Calculated properties

| formula | symmetry | system | theory | result |
|---|---|---|---|---|
| monoclinic GaAl6As6Sb | Cm | point defect As(Al) (q = 0) (site 2 of 6), 42-atom cell | DFT (r2SCAN) | theoretical largest energy gap near the Fermi level 0.638 eV; theoretical HOMO-LUMO gap 0.638 eV |
| tetragonal Cs3PtH5 | P4/mbm | point defect Rb(Cs) (14-fold site), 1 in 12 | hybrid DFT (HSE06) | theoretical largest energy gap near the Fermi level 3.136 eV; theoretical HOMO-LUMO gap 3.136 eV |
| triclinic Ge5Si | P-1 | point defect Al(Ge) (site 5 of 5), 1 in 20 | MS2 | theoretical largest energy gap near the Fermi level 0.430 eV; theoretical HOMO-LUMO gap 0.000 eV |
| hexagonal K2ThF6 | P-62m | point defect V(F) (q = 0) (10-fold site), 27-atom cell | r2SCAN+D4 | theoretical largest energy gap near the Fermi level 5.683 eV; theoretical HOMO-LUMO gap 1.232 eV |
| Sb2AsS2 | C2/m | C substituting for As, 1 in 6 | r2SCAN+D3(BJ) | theoretical largest energy gap near the Fermi level 0.269 eV; theoretical HOMO-LUMO gap 0.000 eV |
| rhombohedral HgIn4P4S | R3m | point defect Ga(In) (site 2 of 4), 1 in 16 | r2SCAN+D3(BJ)-ATM | theoretical largest energy gap near the Fermi level 0.863 eV; theoretical HOMO-LUMO gap 0.863 eV |
| triclinic ordered In0.4Al0.6P0.2As0.8 | P1 | point defect P(In) (q = 0) (next to 4 As), 30-atom cell | hybrid DFT (HSE06) | theoretical largest energy gap near the Fermi level 0.698 eV; theoretical HOMO-LUMO gap 0.659 eV |
| Cs2CaSe2 | C2/c | P substituting for Se, 1 in 12 | HISS | theoretical largest energy gap near the Fermi level 1.987 eV; theoretical HOMO-LUMO gap 1.987 eV; total magnetic moment per cell 1 Bohr magnetons; largest local spin magnetic moment μ_spin 0.605 Bohr magnetons |